Computed values

| Formula | Space group | System | Method | Calculated bandgap [eV] | experimental value |
|---|---|---|---|---|---|
| (100) Pd3W surface | I4/mmm, No. 139 | 3.8 Å thick | r²SCAN | 0.00 | - |
| (10-10) Co2Sc surface | P63/mmc, No. 194 | 12.4 Å thick | HSE03 | 0.00 | bulk Co2Sc (MgCu2 type, Fd-3m): band gap 0 eV (a metal, no gap) |